As measured, MnSe (Fm-3m) has a band gap of 2.5 eV (NaCl type).
Q: What does GW (G₀W₀@r2SCAN) give for α-MnSe in No. 225?
A: The calculated E_gap is 2.41 eV.

Q: What does hybrid DFT (HSE06) give for CaGeWO6 in No. 163?
A: The calculated E_gap is 4.14 eV.

Q: What does hybrid DFT (HSE06) give for TlMnICl2 in P21/m?
A: The calculated E_gap is 4.12 eV.

Task: estimate the hybrid DFT (HSE06) result for Mn3AsN in No. 140.
Answer: calculated E_gap 0.11 eV